Computed values

formula; case; functional; remark; result
H at an interstitial site in amorphous In-Ga-Zn oxide (In:Ga:Zn = 3:1:2 at. ratio); mean over samples, E_F = E_c, versus ½H2; DFT (r2SCAN); "a learned potential made the glass; not checked against measurements"; "formation energy at the most stable site (charge +1) -1.45 eV; formation energy at the most stable site (charge -1, counting only the hydride at -1) 0.94 eV"
Mo(110) (clean surface); ordered monolayer of the thiol C8H18S (R-SH → RS* + ½ H2, R = octyl), molecules packed at 4.77 per nm², 1 to a cell; rev-vdW-DF2; "this kind of calculation missed its lab check; such tilts were far too large"; tilt of the tails from the surface normal 35 degrees
Au(111) (clean surface); ordered monolayer of the thiol C7H8S (R-SH → RS* + ½ H2, R = benzyl), molecules packed at 3.43 per nm², 1 to a cell; optB88-vdW on rev-vdW-DF2 geometries; "not checked against measurements; without the metal adatoms that real thiolates bind; without the herringbone reconstruction"; reaction energy per molecule (from the uncoated surface and the gas, negative if favourable) -1.05 eV
Y-doped polar orthorhombic Hf0.5Zr0.5O2 (Pca2₁) with Y on 12.5% of cation sites and charge-compensating vacancies on 3.12% of O sites; stress-free, one Hf14Zr14Y4O62 SQS, most favourable unconstrained ferroelectric reversal path identified in a cell of 32 f.u.; HSE06 on r2SCAN+rVV10 geometries; -; calculated band gap (at the transition state) 5.36 eV
near-interface N vacancy in Si3N4/Si(001); at a depth of 0.2 Å in amorphous Si3N4 from interface 2, 3-fold coordinated by Si; DFT (r2SCAN); "one site in one model; one charge is only metastable; a nearby site is lower; a lower state of another sort isn't counted; the same calculation in HSE06 missed its lab check"; "transition level above valence band of Si (+3/+1) -0.22 eV; transition level above valence band of Si (+2/+1) -0.27 eV"
a Si vacancy near the interface of pseudomorphic Si0.5Ge0.5 on Si(001); 0.7 Å into the Si0.5Ge0.5 from interface 1, at a site bonded to 2 Ge + 2 Si; DFT (r2SCAN); "one site in one model; the same calculation in HSE06 missed its lab check"; effective correlation energy U (charge -1) 0.28 eV
amorphous InGaZnO4; "H atom (neighbours Ga at 1.71 Å (which has 3 O), Ga at 1.75 Å (3 O); nearest O at 2.78 and 2.83 Å) at an O vacancy holding two H (charge +2; as one H on metal and a hydroxyl; the missing O was bonded to 2 Ga and 1 Zn; nearest metals Ga at 1.8 Å, Ga at 1.9 Å, Zn at 2.5 Å, Zn at 3.9 Å and Ga at 3.9 Å)"; DFT (r2SCAN); "such values missed their lab check, which had only other elements; a learned potential made the glass"; "quadrupole coupling C_Q of ²H 0.068 MHz; field-gradient asymmetry η 0.25"
wurtzite Al0.67Sc0.33N(0001) capacitor with short-circuited W(110) electrodes; 8-cation-layer monodomain film, minority cations ordered in zigzag chains, sharp interfaces, bcc W electrodes strained to the film lattice; RPBE on r2SCAN+rVV10 geometries; the same calculation in HSE06 missed its lab check; "electron barrier (interface that the polarization points away from) 0.85 eV; electron barrier (interface that the polarization points toward) 1.34 eV; hole barrier (interface that the polarization points away from) 2.16 eV; hole barrier (interface that the polarization points toward) 1.67 eV"
clean RuAl(110); "surface Al atom (bonded to 6 Ru and Al, and to O of the adsorbate; 0.1 Å above the adsorbate-free surface's top heavy atom; one of 2 alike) beside reacted O2 (split into 2 × O (on Al and Ru)), adsorption density 1.00 nm⁻²"; r2SCAN+rVV10; other products may be lower; "shortest bond length Al-Ru 2.56 Å; longest bond length Al-Ru 2.70 Å; bond length Al-Al 2.86 Å; bond length Al-O (to the adsorbate) 1.81 Å"
amorphous Si3N4; reaction Si-N + H2S → Si-SH + H-N of one molecule with one Si-N bond, at one 1.65 Å bond picked as typical, with the attacked Si bonded to 4 N, and the leaving N to 2 Si at an angle of 129° to the bond; r2SCAN+rVV10; "barely checked against measurements; a learned potential made the glass; other bonds change too; probably about 0.2 eV too low, to judge by coupled cluster on molecules; the highest of 2 saddles; the attacked bond doesn't fully break; the search may have missed a lower form"; "transition-state energy (relative to the free gas and the empty glass) 4.73 eV; activation barrier (from the molecule's lowest state beside the bond) 0.72 eV"
a-Si:H (10% H, H12Si108 cell); reaction Si-Si + HF → Si-F + H-Si of one molecule with one Si-Si bond, at one 2.43 Å bond picked for a low product, with the attacked Si bonded to 4 Si, and the leaving Si to 4 Si at angles of 62°, 91° and 119° to the bond; rev-vdW-DF2 on r2SCAN+rVV10 geometries; "not checked against measurements; a learned potential made the glass; some cells of the glass have a lower form"; energy of the molecule beside the bond before it reacts (relative to the free gas and the empty glass) 0.00 eV
gaseous CoCl(CO)2; name: dicarbonylchlorocobalt; PBE0-D3(BJ)//ωB97X-D3(BJ); not checked against measurements; "vertical ionization energy 9.02 eV; adiabatic ionization energy 8.63 eV; vertical electron affinity 1.40 eV; adiabatic electron affinity 1.76 eV; anion vertical detachment energy 2.02 eV"